## ZnMg₃TeSe₃ in Imma, #74
optB88-vdW results
remark: doubtful: it includes the strain energy of another functional's geometry
energy of mixing from Mg3ZnTe4 and Mg3ZnSe4 in the Cmmm structure: 25.27 meV/atom